{"formula": "Ti6PdSb", "sg": "Pm-3", "xc": "PET-MAD-S 1.6 (machine-learned potential)", "bulk modulus [GPa]": 115}
{"formula": "La6Sn3O2 (101) surface", "sg": "I4/mmm", "case": "9.5 Å film", "xc": "HSE06", "calculated band gap [eV]": 0.00}
{"formula": "Mg3TiTa3N8", "sg": "R-3m", "case": "neutral Mg interstitial, 30-atom cell, from the pure elements", "xc": "r2SCAN+SOC", "defect formation energy [eV]": -2.56}
{"formula": "CoMnS3", "sg": "P2_1/m", "xc": "r²SCAN", "remark": "doubtful; without LO-TO splitting", "top optical phonon [cm⁻¹]": 361}
{"formula": "Ba3SrMg4", "sg": "P4/mmm", "case": "H_i^0, 32-atom cell", "xc": "r²SCAN", "largest shift of a host atom [Å]": 0.096}
{"formula": "Co3Si", "sg": "P63/mmc", "case": "Zn substituting for Si, 1 in 6", "xc": "GAM", "density of states within about 0.4 eV of the Fermi level [states/eV per atom]": 1.262, "spin polarisation near the Fermi level [%]": -69.35, "net spin moment of the cell [μB]": 25.24, "largest spin moment on one atom [μB]": 1.535}
{"formula": "PbCdSnTe3 (100) surface", "sg": "Imm2", "case": "4.4 Å film", "xc": "r²SCAN", "electron affinity [eV]": 3.60}
{"formula": "HfZr3Ti4Ge4", "sg": "Amm2", "xc": "r²SCAN", "volume [Å³ per atom]": 18.0}
{"formula": "CoGaGe", "sg": "F-43m", "xc": "PBEsol+DMFT", "largest lasting moment of a d shell in the paramagnet [μB]": 0.125, "largest instantaneous moment of a d shell [μB]": 1.339, "mass enhancement of the quasiparticles": 1.248}
{"formula": "YAgSeTe", "sg": "Cmm2", "case": "V_Se^0, 32-atom cell, from the pure elements", "xc": "PBEsol", "defect formation energy [eV]": 2.98}
{"formula": "AgBS2", "sg": "R3c", "case": "As substituting for S (4-fold site), 1 in 12", "xc": "HSE06", "remark": "doubtful: it includes the strain energy of another functional's geometry", "substitution energy [eV]": 2.37}
{"formula": "AgAlSe2 (10-10) surface", "sg": "R-3m", "case": "4.3 Å film", "xc": "r²SCAN", "surface energy [J/m²]": 0.80}
{"formula": "NbWMo2 (100) surface", "sg": "Immm", "case": "9.5 Å film", "xc": "optB86b-vdW", "work function [eV]": 4.26}
{"formula": "Al2C", "sg": "P-3m1", "case": "Cd_Al, 1 in 18", "xc": "r²SCAN", "lattice constant a [Å]": 3.106, "lattice constant c [Å]": 4.511, "mean distance from the doped site to its 3 nearest neighbours [Å]": 2.378, "change in volume per atom [%]": 2.538}
{"formula": "UOTe", "sg": "P4/nmm", "case": "N_O, 1 in 8", "xc": "HSE06", "density of states within about 0.4 eV of the Fermi level [states/eV per atom]": 0.210, "spin polarisation near the Fermi level [%]": 3.68, "net spin moment of the cell [μB]": 16.19, "largest spin moment on one atom [μB]": 1.714}
{"formula": "Mo3N2 (10-11) surface", "sg": "R-3c", "case": "4.2 Å film", "xc": "BEEF-vdW", "remark": "doubtful: it includes the strain energy of another functional's geometry", "surface energy [J/m²]": 1.95}